Relaxed structures from a DFT study of Co on Pt's site at the 1/2⟨110⟩ 60° dislocation in Pt (Fm-3m)

They can include metastable forms and reference structures, such as a clean host or a free molecule. Learned potentials proposed many of the starting structures, and made any amorphous part.

The defect in the dipole's cell (CoPt629, net moment 4 μB), relaxed in PBEsol with the first 432 atoms held:
630
Lattice="42.2779 0 -0.6929 1.1936 27.1104 0.6847 0 0 8.3149" pbc="T T T"
Pt 24.826 0.915 -0.37
Pt 29.762 0.766 -0.285
Pt 19.886 1.14 -0.294
Pt 26.504 3.087 -0.287
Pt 14.929 1.365 -0.198
Pt 28.166 5.28 -0.194
Pt 23.306 5.441 -0.23
Pt 25.012 7.633 -0.173
Pt 31.406 2.979 -0.138
Pt 41.211 3.319 -0.053
Pt 34.724 0.798 -0.013
Pt 39.685 1.034 0.012
Pt 36.293 3.096 -0.031
Pt 23.578 12.271 -0.046
Pt 20.491 14.74 0.061
Pt 22.11 16.962 0.119
Pt 6.497 8.136 0.16
Pt 23.827 19.183 0.162
Pt 19.104 19.406 0.208
Pt 25.807 21.382 0.175
Pt 20.867 21.591 0.25
Pt 27.601 23.53 0.167
Pt 29.29 25.69 0.233
Pt 3.283 10.302 0.276
Pt 22.611 23.738 0.27
Pt 24.325 25.874 0.278
Pt 1.832 7.935 0.397
Pt 19.376 26.111 0.375
Pt 3.902 3.552 0.641
Pt 0.425 5.613 0.55
Pt 34.325 25.638 0.584
Pt 2.385 1.282 0.67
Pt 5.384 5.79 0.67
Pt 7.409 1.505 0.841
Pt 42.799 23.824 0.782
Pt 39.347 25.862 0.753
Pt 27.291 0.828 1.023
Pt 22.359 1.022 1.047
Pt 17.409 1.259 1.143
Pt 24.053 3.176 1.091
Pt 12.444 1.446 1.191
Pt 28.954 3.017 1.151
Pt 19.124 3.394 1.151
Pt 9.064 3.68 1.159
Pt 25.738 5.352 1.16
Pt 20.866 5.542 1.173
Pt 15.929 5.752 1.247
Pt 22.625 7.728 1.214
Pt 32.248 0.738 1.261
Pt 33.849 3.011 1.324
Pt 14.135 3.605 1.255
Pt 10.762 5.854 1.346
Pt 17.899 7.949 1.26
Pt 13.284 8.148 1.343
Pt 24.306 9.941 1.27
Pt 19.616 10.17 1.302
Pt 37.2 0.908 1.405
Pt 42.171 1.156 1.377
Pt 38.747 3.204 1.353
Pt 8.763 8.133 1.436
Pt 14.958 10.408 1.369
Pt 21.236 12.392 1.36
Pt 16.558 12.638 1.411
Pt 22.828 14.614 1.423
Pt 2.049 26.11 1.411
Pt 7.009 26.345 1.436
Pt 10.299 10.499 1.458
Pt 11.866 12.784 1.473
Pt 18.149 14.861 1.467
Pt 13.451 15.044 1.499
Pt 8.742 15.061 1.545
Pt 19.773 17.083 1.526
Pt 15.062 17.283 1.539
Pt 10.327 17.362 1.539
Pt 7.154 19.589 1.536
Pt 3.893 21.74 1.505
Pt 8.726 21.892 1.52
Pt 5.439 24.047 1.453
Pt 5.625 10.413 1.583
Pt 7.17 12.741 1.56
Pt 4.032 14.919 1.631
Pt 5.595 17.263 1.58
Pt 21.477 19.298 1.577
Pt 2.381 19.417 1.591
Pt 16.719 19.502 1.596
Pt 11.931 19.631 1.558
Pt 23.322 21.483 1.603
Pt 13.566 21.857 1.617
Pt 25.098 23.625 1.606
Pt 10.327 24.161 1.561
Pt 26.805 25.769 1.621
Pt 4.186 8.041 1.68
Pt 18.426 21.693 1.653
Pt 20.14 23.853 1.695
Pt 15.229 24.049 1.711
Pt 31.791 25.648 1.723
Pt 21.849 25.993 1.715
Pt 11.971 26.372 1.709
Pt 16.908 26.219 1.792
Pt 2.878 5.714 1.933
Pt 1.406 3.435 2.005
Pt 4.893 1.414 2.082
Pt 36.84 25.73 2.113
Pt 41.839 25.987 2.124
Pt 6.46 3.672 2.175
Pt 24.826 0.915 2.402
Pt 29.762 0.766 2.487
Pt 19.886 1.14 2.478
Pt 9.943 1.492 2.474
Pt 26.504 3.087 2.484
Pt 21.594 3.28 2.498
Pt 23.306 5.441 2.541
Pt 14.929 1.365 2.573
Pt 31.406 2.979 2.634
Pt 16.637 3.508 2.587
Pt 28.166 5.28 2.577
Pt 18.411 5.65 2.59
Pt 8.079 5.824 2.644
Pt 25.012 7.633 2.599
Pt 20.252 7.835 2.617
Pt 36.293 3.096 2.741
Pt 41.211 3.319 2.719
Pt 11.615 3.668 2.662
Pt 13.394 5.828 2.683
Pt 15.576 8.061 2.684
Pt 21.955 10.049 2.667
Pt 17.285 10.295 2.717
Pt 23.578 12.271 2.726
Pt 34.724 0.798 2.759
Pt 39.685 1.034 2.783
Pt 11.017 8.177 2.773
Pt 12.629 10.482 2.798
Pt 18.898 12.518 2.77
Pt 14.214 12.732 2.826
Pt 20.491 14.74 2.833
Pt 2.986 23.939 2.84
Pt 4.534 26.236 2.789
Pt 6.497 8.136 2.932
Pt 7.97 10.47 2.898
Pt 9.519 12.784 2.899
Pt 15.803 14.967 2.87
Pt 11.096 15.078 2.904
Pt 22.11 16.962 2.891
Pt 17.423 17.193 2.923
Pt 7.96 17.331 2.938
Pt 12.695 17.344 2.923
Pt 23.827 19.183 2.934
Pt 4.767 19.512 2.939
Pt 9.541 19.634 2.925
Pt 25.807 21.382 2.947
Pt 1.466 21.637 2.916
Pt 6.312 21.83 2.886
Pt 11.142 21.902 2.95
Pt 27.601 23.53 2.939
Pt 7.883 24.131 2.87
Pt 9.486 26.403 2.935
Pt 3.283 10.302 3.048
Pt 4.817 12.664 3.001
Pt 6.387 15.004 2.968
Pt 3.231 17.173 3.01
Pt 19.104 19.406 2.98
Pt 14.325 19.58 2.967
Pt 20.867 21.591 3.021
Pt 15.994 21.783 3.035
Pt 22.611 23.738 3.042
Pt 12.779 24.121 3.044
Pt 29.29 25.69 3.004
Pt 24.325 25.874 3.05
Pt 17.681 23.958 3.103
Pt 19.376 26.111 3.147
Pt 1.832 7.935 3.169
Pt 14.443 26.308 3.173
Pt 0.425 5.613 3.322
Pt 2.385 1.282 3.441
Pt 3.902 3.552 3.412
Pt 5.385 5.79 3.442
Pt 34.325 25.638 3.356
Pt 39.347 25.862 3.524
Pt 7.409 1.505 3.613
Pt 42.799 23.824 3.553
Pt 27.291 0.828 3.794
Pt 22.359 1.022 3.818
Pt 17.409 1.259 3.915
Pt 28.954 3.017 3.923
Pt 24.053 3.176 3.863
Pt 19.124 3.394 3.923
Pt 9.064 3.68 3.931
Pt 25.738 5.352 3.931
Pt 20.866 5.543 3.944
Pt 32.248 0.738 4.032
Pt 12.444 1.446 3.963
Pt 14.135 3.605 4.027
Pt 15.929 5.752 4.018
Pt 22.625 7.728 3.986
Pt 17.9 7.949 4.032
Pt 24.306 9.941 4.042
Pt 42.171 1.156 4.149
Pt 33.849 3.011 4.096
Pt 38.747 3.204 4.125
Pt 10.763 5.854 4.118
Pt 13.284 8.148 4.114
Pt 19.616 10.17 4.074
Pt 14.958 10.408 4.14
Pt 21.236 12.392 4.132
Pt 37.2 0.908 4.177
Pt 8.763 8.133 4.208
Pt 10.299 10.499 4.23
Pt 16.558 12.638 4.183
Pt 11.866 12.784 4.245
Pt 22.828 14.614 4.195
Pt 18.149 14.861 4.239
Pt 5.439 24.047 4.225
Pt 2.049 26.11 4.182
Pt 7.009 26.345 4.208
Pt 7.17 12.741 4.331
Pt 13.451 15.044 4.271
Pt 8.742 15.061 4.316
Pt 19.773 17.083 4.298
Pt 15.062 17.283 4.311
Pt 10.327 17.362 4.311
Pt 21.477 19.298 4.349
Pt 7.153 19.589 4.308
Pt 11.931 19.631 4.33
Pt 3.893 21.74 4.277
Pt 8.726 21.892 4.292
Pt 10.327 24.161 4.332
Pt 5.625 10.413 4.355
Pt 4.032 14.919 4.403
Pt 5.595 17.263 4.352
Pt 2.381 19.417 4.362
Pt 16.719 19.502 4.367
Pt 23.322 21.483 4.375
Pt 18.426 21.693 4.425
Pt 13.566 21.857 4.389
Pt 25.097 23.625 4.377
Pt 26.805 25.769 4.392
Pt 4.186 8.041 4.452
Pt 20.14 23.853 4.467
Pt 15.229 24.049 4.482
Pt 31.791 25.648 4.495
Pt 21.849 25.992 4.487
Pt 11.971 26.372 4.48
Pt 16.908 26.219 4.564
Pt 2.878 5.714 4.705
Pt 1.406 3.435 4.777
Pt 4.894 1.414 4.854
Pt 6.46 3.672 4.947
Pt 36.84 25.729 4.884
Pt 41.839 25.987 4.895
Pt 24.826 0.915 5.174
Pt 19.886 1.14 5.25
Pt 9.943 1.492 5.246
Pt 29.762 0.766 5.259
Pt 14.929 1.365 5.345
Pt 26.504 3.087 5.256
Pt 21.594 3.28 5.27
Pt 28.166 5.28 5.349
Pt 23.306 5.441 5.313
Pt 31.406 2.979 5.406
Pt 16.638 3.508 5.359
Pt 11.615 3.668 5.433
Pt 18.412 5.65 5.362
Pt 8.079 5.824 5.416
Pt 25.012 7.633 5.37
Pt 20.252 7.835 5.389
Pt 21.955 10.049 5.439
Pt 34.724 0.798 5.53
Pt 36.293 3.096 5.513
Pt 41.211 3.319 5.491
Pt 13.394 5.828 5.455
Pt 15.576 8.061 5.456
Pt 11.017 8.177 5.545
Pt 17.285 10.295 5.489
Pt 23.578 12.271 5.498
Pt 18.898 12.518 5.542
Pt 39.685 1.034 5.555
Pt 12.629 10.482 5.569
Pt 14.214 12.732 5.597
Pt 20.491 14.74 5.604
Pt 15.803 14.967 5.641
Pt 2.986 23.939 5.612
Pt 7.883 24.131 5.642
Pt 4.534 26.236 5.56
Pt 6.497 8.136 5.703
Pt 7.97 10.47 5.67
Pt 9.519 12.784 5.67
Pt 6.387 15.004 5.739
Pt 11.096 15.078 5.675
Pt 22.11 16.962 5.663
Pt 17.423 17.193 5.695
Pt 7.96 17.331 5.71
Pt 12.695 17.344 5.695
Pt 23.827 19.183 5.705
Pt 4.767 19.512 5.711
Pt 9.541 19.634 5.697
Pt 14.325 19.58 5.739
Pt 25.806 21.382 5.718
Pt 1.465 21.637 5.688
Pt 6.312 21.83 5.658
Pt 11.142 21.902 5.722
Pt 27.6 23.529 5.711
Pt 9.486 26.403 5.706
Pt 3.283 10.302 5.819
Pt 4.817 12.664 5.772
Pt 3.231 17.173 5.782
Pt 19.104 19.406 5.751
Pt 20.867 21.591 5.793
Pt 15.994 21.783 5.807
Pt 22.61 23.738 5.813
Pt 12.779 24.121 5.815
Pt 29.29 25.69 5.776
Pt 24.325 25.874 5.822
Pt 1.832 7.935 5.94
Pt 17.68 23.958 5.875
Pt 19.376 26.111 5.919
Pt 14.443 26.308 5.944
Pt 0.425 5.613 6.093
Pt 34.325 25.638 6.127
Pt 2.385 1.282 6.213
Pt 3.902 3.552 6.184
Pt 5.385 5.79 6.213
Pt 42.799 23.824 6.325
Pt 39.347 25.862 6.296
Pt 7.409 1.505 6.384
Pt 27.291 0.828 6.566
Pt 22.359 1.022 6.59
Pt 24.053 3.176 6.634
Pt 17.409 1.259 6.687
Pt 12.444 1.446 6.735
Pt 28.954 3.017 6.695
Pt 19.124 3.394 6.695
Pt 9.064 3.68 6.702
Pt 25.738 5.352 6.703
Pt 20.866 5.543 6.716
Pt 32.248 0.738 6.804
Pt 14.135 3.605 6.798
Pt 15.929 5.752 6.79
Pt 22.625 7.728 6.758
Pt 17.9 7.949 6.803
Pt 24.306 9.941 6.814
Pt 19.616 10.17 6.846
Pt 37.2 0.908 6.948
Pt 42.171 1.156 6.921
Pt 33.849 3.011 6.867
Pt 38.747 3.204 6.897
Pt 10.762 5.854 6.889
Pt 13.284 8.148 6.886
Pt 14.958 10.408 6.912
Pt 21.236 12.392 6.904
Pt 8.763 8.133 6.98
Pt 10.299 10.499 7.002
Pt 16.558 12.638 6.954
Pt 11.866 12.784 7.017
Pt 22.828 14.614 6.966
Pt 18.149 14.861 7.011
Pt 13.451 15.044 7.042
Pt 3.893 21.74 7.048
Pt 5.439 24.047 6.996
Pt 2.049 26.11 6.954
Pt 7.009 26.345 6.979
Pt 5.625 10.413 7.126
Pt 7.17 12.741 7.103
Pt 8.742 15.061 7.088
Pt 19.773 17.083 7.07
Pt 5.595 17.263 7.123
Pt 15.062 17.283 7.083
Pt 10.327 17.362 7.083
Pt 21.477 19.298 7.12
Pt 2.381 19.417 7.134
Pt 16.719 19.502 7.139
Pt 7.153 19.589 7.08
Pt 11.931 19.631 7.101
Pt 23.322 21.483 7.147
Pt 8.726 21.892 7.063
Pt 25.097 23.625 7.149
Pt 10.327 24.161 7.104
Pt 4.186 8.041 7.224
Pt 4.032 14.919 7.174
Pt 18.426 21.693 7.196
Pt 13.566 21.857 7.16
Pt 20.14 23.853 7.239
Pt 26.805 25.769 7.164
Pt 15.229 24.049 7.254
Pt 31.791 25.648 7.266
Pt 21.849 25.992 7.259
Pt 16.908 26.219 7.336
Pt 11.971 26.372 7.252
Pt 1.406 3.435 7.549
Pt 2.878 5.714 7.477
Pt 4.893 1.414 7.625
Pt 6.46 3.672 7.718
Pt 36.84 25.729 7.656
Pt 41.839 25.987 7.667
Pt 9.943 1.492 8.018
Pt 21.594 3.28 8.042
Pt 16.637 3.508 8.131
Pt 18.411 5.65 8.134
Pt 11.615 3.668 8.205
Pt 8.079 5.824 8.187
Pt 13.393 5.828 8.227
Pt 20.252 7.835 8.16
Pt 15.576 8.061 8.227
Pt 21.955 10.049 8.211
Pt 11.017 8.177 8.317
Pt 17.285 10.295 8.261
Pt 12.629 10.482 8.341
Pt 18.898 12.518 8.314
Pt 4.533 26.236 8.332
Pt 7.97 10.47 8.442
Pt 14.214 12.732 8.369
Pt 9.519 12.784 8.442
Pt 15.803 14.967 8.413
Pt 11.096 15.078 8.447
Pt 6.312 21.83 8.429
Pt 2.986 23.939 8.384
Pt 7.883 24.131 8.414
Pt 4.817 12.664 8.544
Pt 6.387 15.004 8.511
Pt 17.423 17.193 8.467
Pt 7.96 17.331 8.482
Pt 12.695 17.344 8.467
Pt 4.767 19.512 8.483
Pt 9.541 19.634 8.468
Pt 14.325 19.58 8.511
Pt 1.465 21.637 8.46
Pt 11.142 21.902 8.493
Pt 9.485 26.403 8.478
Pt 3.231 17.173 8.554
Pt 15.994 21.783 8.578
Pt 17.68 23.958 8.647
Pt 12.779 24.121 8.587
Pt 14.443 26.308 8.716
Pt 40.857 10.075 -0.263
Pt 42.397 12.442 -0.335
Pt 39.242 14.58 -0.256
Pt 39.348 7.727 -0.169
Pt 36.132 9.903 -0.158
Pt 37.697 12.225 -0.208
Pt 33.007 5.254 -0.098
Pt 37.837 5.406 -0.083
Pt 29.8 7.508 -0.135
Pt 34.577 7.569 -0.115
Pt 31.406 9.785 -0.117
Pt 26.67 9.854 -0.117
Pt 28.286 12.097 -0.077
Pt 33.009 12.123 -0.123
Pt 29.878 14.358 -0.054
Co 34.553 14.406 -0.137
Pt 25.171 14.496 0.01
Pt 31.431 16.639 -0.041
Pt 32.964 18.983 -0.02
Pt 26.77 16.726 0.051
Pt 28.442 18.986 0.077
Pt 30.984 21.282 0.075
Pt 32.675 23.46 0.271
Pt 36.342 21.343 0.757
Pt 37.827 23.589 0.783
Pt 41.306 21.53 0.872
Pt 39.895 19.205 1.023
Pt 40.047 12.33 1.119
Pt 41.601 14.701 1.06
Pt 38.431 16.833 1.143
Pt 30.592 5.238 1.245
Pt 27.406 7.558 1.227
Pt 41.733 7.83 1.162
Pt 38.496 9.972 1.185
Pt 35.332 12.183 1.208
Pt 36.866 14.474 1.173
Pt 35.419 5.317 1.307
Pt 40.265 5.507 1.277
Pt 32.193 7.514 1.268
Pt 36.961 7.638 1.253
Pt 29.038 9.797 1.271
Pt 33.772 9.835 1.252
Pt 30.644 12.069 1.287
Pt 25.928 12.168 1.324
Pt 32.244 14.358 1.27
Pt 33.771 16.633 1.271
Pt 35.23 18.987 1.257
Pt 27.519 14.403 1.366
Pt 29.101 16.653 1.394
Pt 30.709 18.959 1.418
Pt 24.442 16.838 1.475
Pt 26.151 19.072 1.508
Pt 28.347 21.308 1.508
Pt 30.123 23.469 1.533
Pt 33.654 21.309 1.561
Pt 0.935 10.185 1.743
Pt 2.467 12.557 1.679
Pt 0.865 17.069 1.683
Pt 35.273 23.469 2.022
Pt 40.325 23.708 2.188
Pt 42.272 19.313 2.337
Pt 38.853 21.427 2.261
Pt 42.397 12.443 2.437
Pt 40.786 16.956 2.448
Pt 40.858 10.075 2.51
Pt 39.25 14.585 2.515
Pt 37.541 19.1 2.508
Pt 29.801 7.51 2.636
Pt 39.347 7.727 2.603
Pt 36.133 9.889 2.614
Pt 32.988 12.086 2.648
Pt 37.685 12.234 2.561
Pt 34.559 14.402 2.592
Pt 36.102 16.727 2.609
Pt 33.007 5.253 2.674
Pt 37.837 5.404 2.688
Pt 34.578 7.561 2.655
Pt 31.405 9.782 2.654
Pt 26.669 9.854 2.655
Pt 28.281 12.095 2.694
Pt 29.868 14.354 2.719
Pt 31.441 16.631 2.726
Pt 25.17 14.496 2.782
Pt 26.771 16.726 2.823
Pt 28.442 18.987 2.849
Pt 32.962 18.998 2.754
Pt 30.982 21.283 2.847
Pt 32.674 23.46 3.042
Pt 1.677 14.815 3.075
Pt 36.348 21.349 3.528
Pt 41.305 21.53 3.643
Pt 37.831 23.59 3.553
Pt 41.607 14.702 3.832
Pt 39.896 19.206 3.795
Pt 41.732 7.829 3.934
Pt 40.043 12.33 3.888
Pt 38.443 16.839 3.916
Pt 30.591 5.238 4.016
Pt 40.265 5.507 4.049
Pt 32.192 7.51 4.04
Pt 27.406 7.557 3.999
Pt 36.963 7.63 4.026
Pt 29.036 9.795 4.043
Pt 33.772 9.817 4.027
Pt 38.495 9.975 3.955
Pt 35.333 12.156 3.999
Pt 36.892 14.483 3.968
Pt 35.228 19.004 4.029
Pt 35.418 5.314 4.079
Pt 30.634 12.064 4.062
Pt 25.926 12.167 4.096
Pt 27.513 14.404 4.139
Pt 32.225 14.353 4.061
Pt 33.766 16.659 4.06
Pt 29.105 16.653 4.164
Pt 24.442 16.837 4.247
Pt 30.707 18.957 4.189
Pt 26.15 19.072 4.28
Pt 28.347 21.308 4.281
Pt 33.662 21.317 4.334
Pt 30.122 23.469 4.305
Pt 0.936 10.185 4.514
Pt 2.467 12.558 4.45
Pt 0.868 17.07 4.455
Pt 35.277 23.471 4.794
Pt 38.851 21.426 5.034
Pt 40.324 23.707 4.96
Pt 42.272 19.313 5.11
Pt 42.396 12.442 5.208
Pt 40.787 16.956 5.222
Pt 40.858 10.074 5.279
Pt 37.686 12.234 5.339
Pt 39.253 14.585 5.284
Pt 37.541 19.098 5.281
Pt 33.007 5.253 5.446
Pt 29.801 7.51 5.409
Pt 34.578 7.561 5.429
Pt 39.348 7.727 5.375
Pt 31.405 9.782 5.427
Pt 26.669 9.854 5.427
Pt 36.133 9.889 5.384
Pt 32.988 12.086 5.42
Pt 34.553 14.406 5.446
Pt 36.102 16.726 5.38
Pt 37.837 5.404 5.461
Pt 28.282 12.096 5.468
Pt 29.871 14.355 5.489
Pt 31.442 16.632 5.505
Pt 32.961 19.003 5.523
Pt 25.17 14.496 5.554
Pt 26.771 16.726 5.594
Pt 28.442 18.987 5.62
Pt 30.984 21.284 5.617
Pt 1.677 14.815 5.847
Pt 32.676 23.459 5.815
Pt 36.341 21.341 6.302
Pt 37.827 23.588 6.326
Pt 41.305 21.529 6.415
Pt 41.602 14.7 6.606
Pt 39.894 19.204 6.567
Pt 41.733 7.83 6.706
Pt 38.497 9.972 6.725
Pt 40.047 12.33 6.658
Pt 38.433 16.832 6.691
Pt 30.591 5.238 6.788
Pt 40.265 5.507 6.82
Pt 32.192 7.514 6.813
Pt 27.406 7.557 6.77
Pt 36.961 7.638 6.798
Pt 29.038 9.797 6.815
Pt 33.772 9.834 6.801
Pt 30.646 12.07 6.835
Pt 35.331 12.183 6.789
Pt 36.873 14.476 6.76
Pt 33.77 16.63 6.849
Pt 35.229 18.981 6.801
Pt 35.419 5.318 6.851
Pt 25.928 12.168 6.868
Pt 27.519 14.404 6.911
Pt 32.249 14.36 6.857
Pt 29.102 16.653 6.934
Pt 24.442 16.838 7.018
Pt 30.708 18.961 6.96
Pt 26.151 19.072 7.052
Pt 28.347 21.308 7.053
Pt 33.655 21.305 7.106
Pt 30.123 23.469 7.077
Pt 2.467 12.557 7.222
Pt 0.866 17.069 7.228
Pt 0.935 10.184 7.286
Pt 35.273 23.467 7.565
Pt 40.324 23.707 7.731
Pt 38.853 21.429 7.804
Pt 42.272 19.313 7.881
Pt 40.783 16.954 7.993
Pt 37.541 19.099 8.052
Pt 36.085 16.691 8.152
Pt 1.677 14.814 8.619
